DFT results

- isolated system of one neutral sulfur atom and one neutral zirconium atom, lowest electronic state found, unrestricted calculation: scalar-relativistic LDA (remark: unlike r2SCAN's) net number of unpaired spins (1.8 Å apart) 0.00, net number of unpaired spins (2 Å apart) 0.00
- a-InGaZnO (In:Ga:Zn = 4:2:3), O atom (neighbours In at 2.07 Å (which has 5 O), In at 2.12 Å (6 O), In at 2.14 Å (6 O)), defect-free, melt-quenched sample 3, broadened by 1 eV, energy scale aligned to the experimental peak of ZnO: r2SCAN with a full core hole (remark: not checked against measurements; a learned potential made the glass) peak cross-section of the O K-edge absorption (1st of 3 peaks) 1.03 Mb, peak cross-section of the O K-edge absorption (2nd of 3 peaks) 0.61 Mb, peak cross-section of the O K-edge absorption (3rd of 3 peaks) 0.41 Mb
- amorphous In-Zn oxide (In:Zn = 5:1), In atom (with a share of the trapped electrons; neighbours O at 2.14, 2.16, 2.20 and 2.34 Å; nearest metal In at 3.08 Å; 3.84 Å from the defect) at interstitial H (charge -1; as a hydroxyl; nearest metals In at 2.7 Å, In at 2.8 Å, In at 2.8 Å, In at 2.8 Å and In at 2.9 Å): LAK ΔSCF on r2SCAN geometries (remark: not checked against measurements; a learned potential made the glass; metals trap two of the electrons, and in HSE06 such forms are almost never as stable as charge +1; includes a lasting rearrangement of the glass; without the cell's charged background, about 0.2 eV higher per unit of positive charge) core-level In 3d binding-energy shift (relative to its element's mean in the defect-free film) -0.20 eV
- Ni3Al in Pm-3m, F migration by the interstitial mechanism, at the highest saddle for diffusion in three dimensions, F next to 2 Al and 4 Ni: DFT-r2SCAN (remark: run without spin, though r2SCAN would give the crystal moments) shortest F-Al distance 1.96 Å, shortest F-Ni distance 2.02 Å, distance of F from the nearest ideal Ni site 1.76 Å, length of F's hop 0.87 Å